DFT results

GGA-PBE run on rhombohedral InBAsP [#160] finished: energy of formation = 0.30 eV/atom
GGA-PBEsol run on tetragonal La2AlGaSe6 [#123] finished: density = 5.968 g/cm³, mean distance to the nearest neighbour = 2.634 Å, lattice constant a = 4.889 Å, lattice constant c = 9.874 Å, mean distance from the Se site to its 2 nearest neighbours = 2.453 Å